crystal & space group & functional & remark & energy of mixing from CdO and HgO in the Fm-3m structure [meV/atom] \\
\hline
CdHgO2 & P4/mmm & r²SCAN+SOC & doubtful: it includes the strain energy of another functional's geometry & 8.320 \\